First-principles data

- Hf5TiSi6 [C2]: r²SCAN formation energy from the elements -0.83 eV per atom
- Y2Pt2Sn [P4/mbm]: LDA density of states N(E) averaged over approximately E$_F$ ± 0.2 eV 0.508 states/eV per atom